1. interstitial H in the GeO<sub>2</sub>/Ge(110) interface region, 1.8 Å inside a-GeO<sub>2</sub> from interface 2, O coordination number 1 (q = +1) and 1 (q = -1): TASK (remark: one site in one model; a metastable level in HSE06; the H stays a proton, with its electrons on the stack's own atoms; its depth differs with its charge; the same calculation in HSE06 missed its lab check) defect level (+1/0) above E<sub>V</sub> of germanium 0.62 eV
2. a Ge vacancy near the interface of HfO2 on Ge(001), 4.7 Å into the Ge from interface 1, the upper (001) face of Ge against HfO2, at a site bonded to 4 Ge: TASK (remark: one site in one model; one charge is only metastable; not converged with the cell's size; the same calculation in HSE06 missed its lab check) defect level (-2/-3) above E<sub>V</sub> of germanium 0.75 eV, defect level (-3/-4) above E<sub>V</sub> of germanium 1.07 eV